Computed values

LAK on r2SCAN geometries predicts that an O atom (bonded to 1 Ga and 2 Zn; 2.66 Å from the defect) at interstitial H (charge -1; as H on metal; nearest metals Zn at 1.6 Å, Zn at 1.7 Å, In at 3.2 Å, In at 3.4 Å and Zn at 3.4 Å) in low-density non-crystalline InGaZnO4 (mass density 5.53 g/cm³) (remark: such values missed their lab check; a learned potential made the glass; usually not the lowest form at this charge) has a quadrupole coupling C_Q of ¹⁷O of 5.85 MHz.